Task: estimate the r²SCAN and r²SCAN+rVV10 result for tetragonal ZnCuAgSiTe₄ [I-4, no. 82].
Answer: ωLO,max 351 cm^-1

Q: What does r²SCAN+SOC give for cubic GaY₃C [Pm-3m, no. 221] (remark: The undoped crystal's own electrons and holes change the coefficient by 10 μV/K or more up to 10²⁰ per cm³ at 300 K, up to 10²⁰ at 600 K and up to 10²¹ at 900 K, and the second set's often at heavier doping and lower temperature too. Those values, of which some even have their sign reversed, hang on the overlap, and on giving electrons and holes the same relaxation time. r2SCAN can close a real gap. HSE06 gives these bands no gap)?
A: The thermopower S (undoped, T = 300 K) is -35 uV/K, the thermopower S (undoped, T = 600 K) is -21 uV/K and the thermopower S (undoped, T = 900 K) is -17 uV/K.

Q: What does r²SCAN+rVV10 and r²SCAN give for RbAuI3 [C2/m]?
A: The vibrational frequency with the highest IR intensity is 71 cm^-1, the integrated IR intensity (strongest peak) is 30.1 km/mol, the total infrared absorption intensity is 157 km/mol and the ωLO,max is 195 cm^-1.

Q: What does HSE06+SOC give for electrons in tetragonal strontium hydride chloride (SrHCl) [P4/nmm, no. 129]?
A: The thermoelectric power at 900 K and a carrier density of 1e+18 cm⁻³ is -560 uV/K, the thermoelectric power at 900 K and a carrier density of 1e+19 cm⁻³ is -363 uV/K and the thermoelectric power at 900 K and a carrier density of 1e+20 cm⁻³ is -178 uV/K.